Relaxed structures from a DFT study of N on C's site at the C core of the 30° Shockley partial in SiC (F-43m)

They can include metastable forms and reference structures, such as a clean host or a free molecule. Learned potentials proposed many of the starting structures, and made any amorphous part.

The defect in the dipole's cell (C287NSi288, net moment 1 μB), relaxed in r2SCAN:
576
Lattice="16.4965 -15.1155 0.7512 15.6266 15.1155 -0.6638 0 0 12.3218" pbc="T T T"
C 9.609 7.229 -0.273
Si 20.34 5.35 -0.165
C 20.322 7.231 -0.17
Si 11.405 7.854 -0.189
Si 22.091 7.871 -0.225
C 11.425 9.748 -0.167
C 16.851 2.197 -0.056
Si 13.262 2.821 -0.093
Si 18.616 2.831 -0.08
C 13.218 4.708 -0.143
C 18.572 4.716 -0.123
Si 15.001 5.336 -0.121
C 14.987 7.224 -0.131
Si 16.768 7.852 -0.127
C 16.777 9.74 -0.101
Si 13.221 10.371 -0.106
Si 18.556 10.366 -0.12
C 18.59 12.254 -0.066
Si 11.595 0.301 0.037
C 13.271 12.262 -0.035
Si 15.071 12.898 -0.014
C 9.84 -0.347 0.105
Si 9.953 -2.228 0.222
Si 20.632 -2.188 0.178
C 22.52 -5.334 0.317
C 24.322 -2.76 0.334
Si 8.228 -4.755 0.377
Si 24.315 -4.681 0.387
C 8.213 -2.885 0.381
C 6.457 -5.375 0.459
Si 4.74 -2.231 0.552
Si 26.15 -2.173 0.654
C 4.842 -0.338 0.685
Si 3.107 0.31 0.75
C 31.687 -0.322 0.849
Si 29.932 0.318 0.899
C 3.253 2.204 0.917
C 26.305 -0.285 0.956
Si 5.07 2.812 0.982
Si 26.524 2.896 1.137
C 5.104 4.707 1.061
C 26.545 4.767 1.169
Si 6.906 5.317 1.188
Si 8.709 7.872 1.24
C 8.744 2.119 1.325
C 24.752 2.349 1.257
C 10.514 4.689 1.328
Si 22.994 5.392 1.287
C 22.982 7.261 1.296
Si 10.546 2.792 1.386
Si 21.271 2.847 1.401
C 15.901 4.71 1.426
C 21.235 4.731 1.366
Si 12.307 5.327 1.381
Si 17.677 5.34 1.417
C 12.301 7.221 1.365
C 17.659 7.225 1.409
Si 14.091 7.85 1.406
Si 19.434 7.854 1.382
C 14.107 9.741 1.434
C 19.434 9.738 1.406
Si 15.895 10.37 1.45
C 23.088 -0.309 1.491
Si 19.599 0.32 1.549
C 14.173 2.194 1.469
C 19.515 2.206 1.464
Si 15.947 2.824 1.471
C 15.939 12.26 1.512
Si 17.729 12.896 1.501
C 12.497 -0.326 1.598
C 17.842 -0.318 1.58
Si 8.902 0.251 1.632
Si 14.263 0.309 1.569
Si 24.728 0.53 1.592
C 14.404 -12.902 1.694
Si 16.188 -12.272 1.674
C 16.232 -10.382 1.732
Si 18.019 -9.755 1.744
C 14.446 -5.347 1.749
Si 16.219 -4.719 1.736
C 16.171 -2.834 1.684
Si 12.597 -2.21 1.695
Si 17.941 -2.203 1.681
Si 12.691 -9.736 1.779
C 12.691 -7.855 1.795
C 18.033 -7.864 1.765
Si 14.465 -7.231 1.764
Si 19.821 -7.239 1.801
C 19.811 -5.347 1.78
Si 10.883 -4.728 1.809
Si 21.598 -4.712 1.828
C 10.841 -2.847 1.766
C 21.557 -2.823 1.763
Si 23.334 -2.158 1.785
C 23.417 -7.887 1.918
Si 9.131 -7.235 1.891
C 9.115 -5.36 1.901
Si 7.343 -2.251 1.947
N 7.345 -0.49 1.944
C 25.221 -5.331 1.964
Si 5.58 -4.752 2.021
Si 27.027 -4.726 2.112
C 5.593 -2.872 2.065
C 27.067 -2.833 2.189
Si 5.8 0.264 2.24
Si 28.885 -2.216 2.264
C 2.211 -0.325 2.276
Si 0.455 0.315 2.325
C 29.032 -0.321 2.417
Si 27.298 0.324 2.504
C 5.984 2.148 2.526
C 27.379 2.225 2.646
Si 25.66 5.389 2.73
Si 7.803 2.748 2.792
Si 23.89 2.95 2.825
C 7.809 4.665 2.768
C 23.876 4.802 2.815
Si 9.603 5.318 2.841
C 9.607 7.226 2.808
C 22.163 2.225 2.941
C 13.217 4.705 2.938
Si 20.342 5.35 2.914
C 14.986 7.223 2.949
C 20.323 7.231 2.91
Si 11.403 7.853 2.892
Si 22.094 7.868 2.855
C 11.421 9.75 2.914
Si 22.223 0.332 3.041
C 11.478 2.179 2.964
C 16.853 2.197 3.022
Si 13.261 2.818 2.989
Si 18.617 2.831 2.999
C 18.573 4.716 2.956
Si 15 5.335 2.959
Si 16.768 7.851 2.954
C 16.776 9.739 2.98
Si 13.217 10.371 2.976
Si 18.556 10.367 2.964
C 13.261 12.264 3.048
C 18.592 12.257 3.019
C 15.182 -0.32 3.117
C 20.485 -0.31 3.117
Si 11.588 0.296 3.13
Si 16.939 0.312 3.103
Si 15.06 12.898 3.067
C 17.065 -12.905 3.202
Si 18.861 -12.277 3.216
C 13.506 -2.839 3.235
C 18.854 -2.832 3.246
Si 15.268 -2.206 3.209
C 9.819 -0.352 3.212
Si 13.53 -12.265 3.253
C 13.568 -10.376 3.303
C 18.908 -10.385 3.284
Si 20.704 -9.765 3.34
Si 15.347 -9.749 3.281
C 15.355 -7.861 3.301
Si 11.801 -7.234 3.346
Si 17.136 -7.235 3.301
C 11.783 -5.356 3.334
C 17.12 -5.347 3.285
Si 13.55 -4.722 3.288
Si 18.902 -4.72 3.302
Si 9.951 -2.228 3.317
Si 20.628 -2.194 3.263
C 10.03 -7.86 3.405
C 20.722 -7.867 3.355
Si 22.517 -7.24 3.43
C 22.522 -5.33 3.397
C 24.331 -2.75 3.41
C 6.457 -5.375 3.541
Si 8.225 -4.747 3.465
Si 24.318 -4.677 3.466
C 8.198 -2.856 3.48
Si 4.749 -2.236 3.649
Si 26.18 -2.185 3.731
C 4.893 -0.343 3.768
Si 3.124 0.307 3.832
C 31.662 -0.321 3.93
C 26.419 -0.317 4.047
Si 29.91 0.318 3.987
Si 24.773 0.528 3.957
C 3.253 2.202 3.998
Si 5.067 2.81 4.062
C 5.102 4.708 4.136
Si 26.537 2.902 4.221
C 26.551 4.771 4.249
C 24.781 2.342 4.342
Si 6.904 5.319 4.268
Si 8.708 7.873 4.32
C 8.748 2.122 4.412
C 10.516 4.69 4.41
C 21.233 4.729 4.446
Si 22.992 5.39 4.375
C 12.301 7.221 4.445
C 22.983 7.255 4.377
C 14.182 2.195 4.546
C 19.511 2.205 4.544
Si 10.549 2.792 4.469
Si 21.267 2.847 4.484
C 15.903 4.71 4.506
Si 12.309 5.328 4.461
Si 17.677 5.339 4.497
C 17.657 7.222 4.489
Si 14.091 7.849 4.486
Si 19.431 7.848 4.463
C 14.105 9.739 4.513
C 19.428 9.728 4.488
Si 15.891 10.368 4.529
C 23.196 -0.273 4.596
Si 14.287 0.309 4.64
Si 19.588 0.32 4.638
Si 15.952 2.825 4.55
C 15.931 12.259 4.589
Si 17.716 12.896 4.578
C 12.541 -0.33 4.66
C 17.835 -0.318 4.662
C 14.396 -12.901 4.775
Si 16.182 -12.271 4.755
C 16.229 -10.38 4.813
Si 18.017 -9.752 4.825
C 18.032 -7.861 4.845
Si 14.465 -7.23 4.845
C 14.446 -5.347 4.831
Si 16.219 -4.719 4.817
C 10.865 -2.865 4.833
C 16.171 -2.834 4.765
C 21.573 -2.809 4.843
Si 12.614 -2.215 4.769
Si 17.939 -2.203 4.763
Si 8.927 0.25 4.804
Si 12.694 -9.734 4.86
C 12.692 -7.854 4.877
Si 19.821 -7.236 4.881
C 19.815 -5.342 4.861
Si 10.892 -4.744 4.881
Si 21.604 -4.704 4.909
Si 23.363 -2.14 4.872
C 23.415 -7.885 4.998
Si 9.138 -7.257 4.96
C 9.132 -5.396 4.959
C 25.219 -5.33 5.045
Si 5.573 -4.769 5.106
Si 7.34 -2.306 5.107
Si 27.024 -4.727 5.198
C 5.576 -2.902 5.16
C 27.061 -2.834 5.282
C 2.186 -0.323 5.339
Si 28.877 -2.209 5.353
Si 0.442 0.316 5.393
Si 5.711 0.288 5.391
C 29.006 -0.314 5.519
Si 27.25 0.338 5.605
C 5.954 2.176 5.613
C 7.338 -0.496 5.678
C 27.377 2.232 5.733
C 7.807 4.671 5.846
Si 25.658 5.383 5.812
Si 7.797 2.756 5.87
Si 23.895 2.905 5.895
C 23.88 4.777 5.891
Si 9.604 5.322 5.92
C 9.607 7.229 5.887
Si 22.092 7.858 5.935
C 11.501 2.184 6.039
C 22.159 2.226 6.017
C 13.223 4.71 6.017
C 18.572 4.714 6.037
Si 15.004 5.337 6.039
Si 20.34 5.346 5.995
C 14.987 7.224 6.029
C 20.322 7.225 5.99
Si 11.404 7.853 5.972
Si 16.767 7.85 6.034
C 11.423 9.748 5.993
Si 18.548 10.362 6.042
Si 22.257 0.344 6.104
C 16.854 2.197 6.104
Si 13.274 2.825 6.066
Si 18.617 2.831 6.08
C 16.771 9.736 6.06
Si 13.219 10.371 6.055
C 18.567 12.248 6.096
C 13.266 12.261 6.126
Si 15.063 12.898 6.147
C 15.183 -0.319 6.204
C 20.501 -0.304 6.182
Si 11.672 0.298 6.189
Si 16.939 0.312 6.188
C 17.059 -12.903 6.28
Si 13.528 -12.265 6.338
Si 18.856 -12.273 6.295
C 13.508 -2.838 6.32
C 18.856 -2.83 6.326
Si 15.269 -2.205 6.293
Si 20.631 -2.188 6.339
C 9.978 -0.367 6.252
C 13.567 -10.375 6.386
C 18.905 -10.382 6.362
Si 20.702 -9.767 6.419
Si 15.346 -9.748 6.363
C 15.355 -7.86 6.382
C 20.722 -7.868 6.435
Si 11.8 -7.236 6.429
Si 17.136 -7.234 6.382
C 11.782 -5.357 6.419
C 17.121 -5.345 6.367
Si 13.55 -4.722 6.371
Si 18.902 -4.718 6.383
Si 9.993 -2.257 6.381
C 10.027 -7.863 6.489
Si 22.515 -7.24 6.51
C 22.52 -5.332 6.478
Si 8.257 -4.824 6.526
Si 24.315 -4.68 6.548
C 8.278 -3.003 6.519
C 24.322 -2.759 6.494
C 6.465 -5.394 6.617
Si 4.706 -2.234 6.719
Si 26.15 -2.173 6.815
C 4.733 -0.338 6.84
Si 3.044 0.319 6.917
C 31.674 -0.321 7.011
C 26.305 -0.284 7.117
Si 29.924 0.319 7.061
C 3.235 2.211 7.081
Si 5.058 2.818 7.144
C 5.098 4.713 7.222
Si 26.524 2.895 7.3
C 26.544 4.767 7.334
Si 6.904 5.321 7.348
C 7.373 -0.509 7.428
C 24.752 2.349 7.419
Si 22.994 5.386 7.448
Si 8.708 7.875 7.401
C 8.789 2.145 7.469
Si 10.569 2.811 7.539
C 10.526 4.703 7.486
C 21.235 4.727 7.527
Si 12.315 5.335 7.54
C 12.305 7.226 7.525
C 22.984 7.252 7.457
Si 19.433 7.85 7.541
C 14.184 2.197 7.629
C 19.514 2.205 7.626
Si 15.953 2.827 7.632
Si 21.271 2.845 7.563
C 15.904 4.712 7.587
Si 17.678 5.34 7.577
C 17.658 7.223 7.569
Si 14.093 7.852 7.567
C 14.106 9.742 7.595
C 19.431 9.73 7.563
Si 15.891 10.369 7.611
C 17.842 -0.317 7.744
C 23.088 -0.308 7.653
Si 9.012 0.266 7.703
Si 14.289 0.311 7.733
Si 19.599 0.32 7.712
C 15.93 12.259 7.673
Si 17.715 12.895 7.662
Si 16.183 -12.27 7.836
C 16.172 -2.833 7.848
Si 17.941 -2.202 7.844
C 12.544 -0.326 7.76
Si 24.728 0.53 7.755
C 14.4 -12.901 7.856
C 16.23 -10.38 7.894
Si 18.016 -9.753 7.906
Si 12.69 -9.736 7.943
C 18.031 -7.862 7.927
Si 14.464 -7.231 7.928
C 14.445 -5.346 7.914
C 19.811 -5.346 7.942
Si 16.219 -4.718 7.899
C 10.867 -2.861 7.926
C 21.556 -2.822 7.924
Si 12.617 -2.211 7.857
Si 23.334 -2.158 7.946
C 12.69 -7.855 7.96
Si 19.819 -7.238 7.962
Si 10.892 -4.741 7.97
Si 21.598 -4.711 7.99
Si 7.366 -2.316 7.997
C 23.415 -7.884 8.078
Si 9.139 -7.258 8.053
C 9.134 -5.399 8.059
C 25.22 -5.329 8.125
Si 5.577 -4.765 8.172
C 5.591 -2.893 8.204
Si 27.026 -4.725 8.273
Si 5.8 0.266 8.294
C 27.066 -2.833 8.351
Si 28.884 -2.215 8.427
C 2.177 -0.325 8.443
Si 0.435 0.317 8.491
C 29.031 -0.321 8.582
Si 27.298 0.324 8.668
C 5.994 2.15 8.672
C 27.379 2.226 8.809
Si 7.822 2.753 8.931
C 7.814 4.67 8.921
Si 25.66 5.39 8.898
Si 23.89 2.95 8.988
C 23.876 4.803 8.979
Si 9.609 5.325 8.998
C 9.609 7.231 8.967
Si 22.094 7.865 9.013
C 11.492 2.189 9.119
C 22.163 2.226 9.103
Si 13.27 2.823 9.147
C 13.222 4.71 9.098
C 18.573 4.715 9.117
Si 15.004 5.338 9.119
Si 20.342 5.349 9.075
C 14.988 7.225 9.109
C 20.323 7.229 9.07
Si 11.405 7.857 9.052
Si 16.769 7.852 9.114
C 16.777 9.74 9.139
C 11.422 9.753 9.075
Si 13.218 10.373 9.137
Si 18.557 10.366 9.119
Si 22.223 0.333 9.203
C 16.854 2.198 9.185
Si 18.617 2.831 9.161
C 13.262 12.265 9.211
C 18.594 12.256 9.17
Si 15.061 12.898 9.231
C 9.859 -0.345 9.307
C 15.183 -0.319 9.29
C 20.485 -0.309 9.279
Si 11.614 0.304 9.264
Si 16.94 0.312 9.271
C 17.058 -12.903 9.365
Si 13.529 -12.265 9.417
Si 18.855 -12.273 9.378
C 18.905 -10.382 9.447
Si 15.347 -9.749 9.444
C 17.12 -5.346 9.448
C 13.507 -2.837 9.406
C 18.854 -2.832 9.409
Si 15.269 -2.204 9.376
Si 20.628 -2.194 9.425
C 13.567 -10.375 9.467
Si 20.702 -9.764 9.503
C 15.355 -7.86 9.464
C 20.722 -7.866 9.517
Si 11.801 -7.232 9.513
Si 17.136 -7.234 9.464
C 11.782 -5.353 9.504
Si 13.55 -4.72 9.455
Si 18.902 -4.719 9.465
Si 9.957 -2.228 9.451
C 10.029 -7.858 9.578
Si 22.517 -7.239 9.592
C 22.522 -5.329 9.559
Si 8.231 -4.76 9.595
Si 24.318 -4.677 9.627
C 8.212 -2.878 9.571
C 24.331 -2.749 9.572
C 6.459 -5.379 9.694
Si 4.755 -2.24 9.783
Si 26.179 -2.185 9.893
C 4.901 -0.347 9.873
Si 3.13 0.307 9.97
C 31.661 -0.322 10.101
Si 24.774 0.528 10.119
C 26.42 -0.317 10.21
Si 29.91 0.318 10.154
C 3.26 2.2 10.152
Si 5.077 2.804 10.211
C 5.106 4.704 10.295
Si 26.537 2.904 10.385
C 26.55 4.773 10.414
Si 6.908 5.316 10.425
C 24.781 2.343 10.505
Si 22.992 5.395 10.537
C 22.981 7.263 10.541
Si 8.709 7.873 10.481
C 8.773 2.155 10.553
Si 10.56 2.812 10.621
Si 21.267 2.848 10.646
C 10.524 4.704 10.567
C 21.233 4.732 10.608
Si 12.314 5.335 10.621
C 12.305 7.226 10.605
C 17.657 7.223 10.65
Si 19.432 7.85 10.622
Si 14.094 7.852 10.646
C 19.429 9.729 10.645
C 14.177 2.195 10.71
C 19.511 2.206 10.707
Si 15.949 2.824 10.713
C 15.902 4.71 10.668
Si 17.677 5.339 10.658
C 14.109 9.742 10.674
Si 15.897 10.371 10.69
C 15.942 12.261 10.75
Si 17.733 12.896 10.736
C 12.505 -0.324 10.833
C 17.835 -0.318 10.828
C 23.196 -0.272 10.758
Si 8.957 0.29 10.815
Si 14.268 0.31 10.809
Si 19.587 0.321 10.801
C 14.396 -12.902 10.938
Si 16.182 -12.271 10.918
C 16.17 -2.833 10.93
Si 12.6 -2.208 10.934
Si 17.938 -2.203 10.926
C 16.23 -10.38 10.975
Si 18.017 -9.752 10.988
Si 12.694 -9.733 11.024
C 12.692 -7.853 11.042
C 18.033 -7.861 11.008
Si 14.465 -7.229 11.009
Si 19.822 -7.236 11.043
C 14.445 -5.345 10.995
C 19.815 -5.342 11.022
Si 10.883 -4.727 11.047
Si 16.219 -4.719 10.98
C 10.843 -2.846 10.998
C 21.574 -2.809 11.004
Si 23.363 -2.14 11.034
Si 9.131 -7.234 11.129
C 9.115 -5.358 11.131
Si 21.604 -4.705 11.07
C 7.353 -0.486 11.126
C 23.417 -7.887 11.158
C 25.219 -5.33 11.206
Si 7.341 -2.307 11.158
Si 5.572 -4.767 11.259
C 5.581 -2.901 11.299
Si 27.025 -4.726 11.359
C 27.062 -2.834 11.444
Si 28.879 -2.209 11.515
C 2.222 -0.324 11.5
Si 5.765 0.295 11.501
Si 0.462 0.315 11.556
C 29.007 -0.315 11.683
Si 27.251 0.337 11.768
C 5.972 2.173 11.768
C 27.378 2.231 11.894
Si 7.805 2.751 12.021
C 7.811 4.667 12.006
Si 25.655 5.392 11.974
Si 23.895 2.908 12.056
C 23.88 4.781 12.053
Si 9.605 5.321 12.08
C 11.481 2.185 12.202
C 22.16 2.227 12.178
C 20.502 -0.303 12.343
Si 22.257 0.345 12.265
C 17.068 -12.905 12.441
C 15.169 -0.32 12.367
Si 16.931 0.311 12.35
Si 13.529 -12.266 12.5
Si 18.866 -12.279 12.454
C 13.568 -10.376 12.547
C 18.91 -10.387 12.523
Si 15.347 -9.749 12.525
C 15.356 -7.861 12.544
Si 17.137 -7.234 12.544
C 17.122 -5.346 12.528
Si 13.545 -4.719 12.533
Si 18.903 -4.718 12.544
C 13.496 -2.835 12.483
C 18.857 -2.83 12.487
Si 15.261 -2.205 12.455
Si 20.707 -9.771 12.579
C 20.724 -7.871 12.596
Si 11.797 -7.228 12.591
C 11.775 -5.348 12.581
C 10.022 -7.848 12.653
Si 22.517 -7.243 12.671
